{"formula": "Cs2F3O3RbW", "sg": "R3", "xc": "hybrid DFT (HSE06)", "calculated bandgap energy [eV]": 6.14}
{"formula": "Ga4AlN5", "sg": "I-4", "xc": "DFT (r2SCAN)", "calculated bandgap energy [eV]": 2.68, "expt.": "Al0.2Ga0.8N (alloy, P63mc): optical gap 3.88 eV (film, 298 K, n-type, on sapphire, transmission cut-off near 320 nm, optical transmission)"}